At the r²SCAN level, the (110) surface plane of Ni7Al (Fm-3m) shows a workfunction of 4.46 eV. At the HSE level, ZrSn2O6 (Pbcn) shows a calculated bandgap of 4.32 eV. According to GGA-PBEsol, the (10-11) surface plane of Zr5Pb3O (P6_3/mcm) has a surface formation energy of 1.42 J m-2. At the r²SCAN level, Cs2SnF4 (Fmm2) shows a mass density of 4.34 g/cm3, an energy relative to competing phases of 55 meV per atom and a cohesive energy (E_coh) of 3.88 eV per atom. At the HSE level, Ba6Ti3Te2O18 (Immm) shows a calculated smallest valence-to-conduction band separation at the same k-point of 3.43 eV. According to HSE, NaBiSiO5 (C2/c) has a calculated smallest valence-to-conduction band separation at the same k-point of 2.72 eV and a bandgap calculated with spin–orbit coupling (SOC) of 2.76 eV. According to r²SCAN, lutetium digermanate (P2_1) has a shear modulus μ of 88 GPa and a Young's modulus of 223 GPa. At the r²SCAN+U level, the (10-10) surface plane of cerous phosphate (P6_222) (on: cation) shows an adsorption energy of H2O at a cation site of -0.86 eV, an adsorption energy of NH3 at a cation site of -0.98 eV and an adsorption energy difference (H2O minus NH3) at a metal or metalloid cation site of 0.12 eV. According to r²SCAN, MoBSb (C2/m) has a mass density of 7.32 g/cm3, a cohesive energy (E_coh) of 4.91 eV per atom and a Fermi-level density of states of 0.64 per eV per atom. At the r²SCAN level, Sr2BN2F (Pnma) shows a B_0 of 73 GPa. According to r²SCAN, W5Al2B4 (Immm) has a volume per atom of 11.5 Å³/atom. At the the study of a defect (r²SCAN, against HSE06's band edges) level, interstitial H in CdHfO3 (Pnma) shows a mid-gap defect formation energy in the most favourable chemical-potential limit of -0.02 eV. According to r²SCAN+rVV10, CsPd6Ir3Te18 (P-31m) has a total magnetic moment per atom of 0.00 μB per atom. According to r²SCAN, Fe5Al4 (I4/mmm) has a largest local moment of 2.82 μB, a magnetic polarization J of 1.25 T, an absolute spin polarisation at the Fermi level of 40 % and an E(lowest non-FM order) − E(FM) of 119 meV per magnetic atom. According to r²SCAN+U, Cs16Li16Co7O28(BO3)F (P1) has a volume per atom of 16.6 Å³/atom. According to r²SCAN, Ba2LuScH2O4 (P3_121) has a mass density of 6.24 g/cm3, an energy relative to competing phases of 41 meV per atom and a cohesive energy (E_coh) of 5.54 eV per atom. At the r²SCAN level, Na2TiN2 (C2/c) shows a ΔH_f of -0.91 eV per atom. According to r²SCAN, LaSb3S6 (P2_1/c) has a total magnetic moment per atom of 0.00 μB per atom. At the r²SCAN level, Ti5NiCd2 (P4mm) shows a B_0 of 107 GPa. At the r²SCAN level, magnesium ferrite (P2/c) shows a calculated bandgap of 1.10 eV. At the HSE level, chromium orthoborate (R-3c) shows a largest local moment of 2.49 μB, a magnetic polarization J of 0.00 T and an E(lowest non-FM order) − E(FM) of -2 meV per magnetic atom. At the r²SCAN level, ThSiS4 (I-42d) shows a B_0 of 54 GPa. At the r²SCAN level, SrY4Si3O13 (P6_3) shows a volume per atom of 12.5 Å³/atom. At the r²SCAN level, V_S (q = 0) in NaSr4SnSe2S2 (P2/c) (S-rich conditions) shows an E_form of 4.94 eV.